crystal  space group  case  method  strain energy [meV atom⁻¹]  mean in-plane normal stress in the tension-positive convention [GPa]
monoclinic BiGe$_2$SbTe$_5$  Cm, no. 8  -2.25% biaxial strain parallel to (001)  r2SCAN  9.752  -2.146